Computed values

## β-phase Si3N4(0001) with mixed surface termination, 6.0 NH2 plus 6.0 NH per nm², etch step (*N)2(*NH)SiF + H2O(g) → (*N)2SiF(OH)···*NH2 (H2O adding across the Si-N back bond (to *NH)), 1.50 nm² cell
transition-state theory on RPBE//r2SCAN+rVV10 results
remark: r2SCAN+rVV10 missed its lab check on barriers
base-10 logarithm of the forward rate per unoccupied site in s⁻¹, from the gas at 1 Torr, 25 °C: -31.0
base-10 logarithm of the forward rate per unoccupied site in s⁻¹, from the gas at 1 Torr, 250 °C: -17.1
base-10 logarithm of the forward rate per unoccupied site in s⁻¹, from the gas at 1 Torr, 600 °C: -9.5

## hydrogen-covered Si(001)-(2×1) surface, apart from the reaction site, with one carbon atom directly underneath that site, reaction SiH2Cl2(g) → SiH2Cl* + Cl* (dissociative adsorption) at the two atoms of one dimer (bare Si and bare Si), 2.36 nm² cell
transition-state theory on HSE06-D3(BJ)//r2SCAN+rVV10 with a ωB97M-V cluster correction results
remark: r2SCAN+rVV10 missed its lab check on barriers
log10 of the rate in s⁻¹ per unoccupied site for gas-phase reactant at 1 Torr crossing the barrier at 400 °C: 4.3
log10 of the rate in s⁻¹ per unoccupied site for gas-phase reactant at 1 Torr crossing the barrier at 600 °C: 3.7
log10 of the rate in s⁻¹ per unoccupied site for gas-phase reactant at 1 Torr crossing the barrier at 800 °C: 3.3
log10 of the rate in s⁻¹ per unoccupied site for gas-phase reactant at 1 Torr crossing the barrier at 1000 °C: 3.0
log10 of the rate constant in s⁻¹ from the adsorbed state at 400 °C: 11.2
log10 of the rate constant in s⁻¹ from the adsorbed state at 600 °C: 11.3

## Si(100)-(2×1) surface with every surface dimer terminated by one H per atom, etch step (*Si)SiF3 + H2O(g) → *SiH + SiF3(OH)(g) (H2O breaking the last Si-Si back bond; once the site has reacted with 2 HF), 1.18 nm² cell
transition-state theory on RPBE//r2SCAN+rVV10 results
remark: r2SCAN+rVV10 missed its lab check on barriers
base-10 logarithm of the forward rate per unoccupied site in s⁻¹, from the gas at 1 Torr, 25 °C: -26.1
base-10 logarithm of the forward rate per unoccupied site in s⁻¹, from the gas at 1 Torr, 250 °C: -13.9
base-10 logarithm of the forward rate per unoccupied site in s⁻¹, from the gas at 1 Torr, 600 °C: -7.3

## otherwise H-covered Si(001)-2×1, reaction Ge2H6(g) → GeH3* + GeH3* (dissociative adsorption; GeH3 goes to the Si atom and GeH3 to the P atom) at the two atoms of one dimer (bare Si and bare P), 2.36 nm² cell
transition-state theory on HSE06-D3(BJ)//r2SCAN+rVV10 results
remark: r2SCAN+rVV10 missed its lab check on barriers
log10 of the rate in s⁻¹ per unoccupied site for gas-phase reactant at 1 Torr crossing the barrier at 400 °C: 1.3
log10 of the rate in s⁻¹ per unoccupied site for gas-phase reactant at 1 Torr crossing the barrier at 600 °C: 1.5
log10 of the rate in s⁻¹ per unoccupied site for gas-phase reactant at 1 Torr crossing the barrier at 800 °C: 1.7
log10 of the rate in s⁻¹ per unoccupied site for gas-phase reactant at 1 Torr crossing the barrier at 1000 °C: 1.9
log10 of the rate constant in s⁻¹ from the adsorbed state at 400 °C: 7.7
log10 of the rate constant in s⁻¹ from the adsorbed state at 600 °C: 8.8